{"formula": "C₂H₅* on Rh(111)", "case": "cell cross-section 1.01 nm^2", "xc": "rev-vdW-DF2", "surface work function at 4.0 adsorbates/nm² [eV]": 4.44, "adsorbate Bader charge, averaged over the adlayer, at 4.0 adsorbates/nm² [e]": -0.12, "surface work function at 5.0 adsorbates/nm² [eV]": 4.33, "adsorbate Bader charge, averaged over the adlayer, at 5.0 adsorbates/nm² [e]": -0.13, "surface work function at 6.0 adsorbates/nm² [eV]": 4.03, "adsorbate Bader charge, averaged over the adlayer, at 6.0 adsorbates/nm² [e]": -0.15}
{"formula": "Cu₄Se₃Tl", "sg": "P4/mmm", "case": "r²SCAN geometry", "xc": "r²SCAN", "ballistic-limit conductance per cross-sectional area, current crossing the (001) plane [×10¹⁵ S/m²]": 0.100, "ballistic-limit conductance per cross-sectional area, current crossing the (100) plane [×10¹⁵ S/m²]": 0.289, "ballistic-limit conductance per cross-sectional area, current crossing the (110) plane [×10¹⁵ S/m²]": 0.280, "ballistic-limit conductance per cross-sectional area, current crossing the (101) plane [×10¹⁵ S/m²]": 0.273, "ballistic-limit conductance per cross-sectional area, current crossing the (111) plane [×10¹⁵ S/m²]": 0.271}
{"formula": "first TS on the Ga–O cleavage pathway for F⁻ attack on the Ga₂O₃ model cluster Ga(OH)₂(H₂O)-OGa(OH)₂(H₂O) in aqueous solution", "case": "3 further explicit waters, etchant at 1 mol/L, a path on which the metal first binds the new group; at this point: Ga-F forms", "xc": "ωB97M-V/SMD//B3LYP-D4", "WBI(Ga–O_leaving)": 0.51, "IAO partial charge of the central Ga [e]": 1.35, "q_IAO(leaving O) [e]": -0.83, "bond order (Wiberg) of the nascent Ga–F bond": 0.15}
{"formula": "low-density amorphous InGaZnO₄ (4.75 g/cm³)", "case": "Ga atom (neighbours O at 1.81, 1.84 and 1.84 Å; H at 1.65 Å; nearest metal In at 2.97 Å; 1.65 Å from the defect) at an O vacancy holding one H (charge +1; as H on metal; the missing O was bonded to 1 Ga and 3 Zn; nearest metals Ga at 1.7 Å, Zn at 2.0 Å, Zn at 2.3 Å, Zn at 2.6 Å and Ga at 3.8 Å)", "xc": "r2SCAN ΔSCF", "remark": "not checked against measurements; a learned potential made the glass; without the cell's charged background, about 0.2 eV higher per unit of positive charge", "Ga 2p chemical shift in binding energy, referenced to the average of all Ga sites in the defect-free film [eV]": 0.39}
{"formula": "GaEt3 adsorbed on bare Si0.5Ge0.5(100), with buckled dimers (p(2×2))", "case": "molecular adsorption, coverage 0.82 nm⁻²", "xc": "r2SCAN+rVV10", "remark": "one random arrangement of the alloy; at best metastable, as a reacted form is lower in r2SCAN+rVV10", "E_def,surf [eV]": 0.14, "molecular deformation energy on adsorption [eV]": 0.52, "interaction energy between the distorted adsorbate and distorted surface [eV]": -1.91, "nonlocal dispersion component of E_ads [eV]": -0.51}
{"formula": "gaseous Bi(OMe)3⁻", "case": "doublet, anion of: trimethoxobismuth", "xc": "ωB97X-D3(BJ)", "Hirshfeld charge on Bi [e]": 0.36, "least positive Hirshfeld partial charge on a methoxide ligand [e]": -0.50, "maximum methoxo ligand charge (Hirshfeld) [e]": -0.36, "Hirshfeld atomic spin population of bismuth": 0.80, "lowest sum of Hirshfeld atomic spin populations over one methoxido ligand": 0.06, "maximum spin population on one MeO ligand (Hirshfeld)": 0.08}
{"formula": "single nickel atom on the (111) face of aluminum", "xc": "r2SCAN+rVV10", "shortest distance to an Al atom at the most stable adsorption site [angstrom]": 2.22, "height above the topmost atom of the clean surface at the most stable adsorption site [angstrom]": 1.37, "abs(μ_spin) on the adatom (Hirshfeld, lowest site) [μB]": 0.00, "energy in the hcp hollow less that in the fcc hollow [eV]": -0.017}
{"formula": "O-site vacancy in a stack of orthorhombic Hf₀.₅Zr₀.₅O₂ between two TiN(111) contacts with O added at an areal density of 5.6 nm⁻²", "case": "N = 6.3×10¹³ cm⁻², 1.5 Å from the electrode's outermost plane at interface 1, site with 2 Hf and 3 Ti bonds", "xc": "GGA-PBEsol", "remark": "one site in one model; the defect moves or rebonds away from this site", "change in the electrode's Bader electron count caused by the defect": 1.37}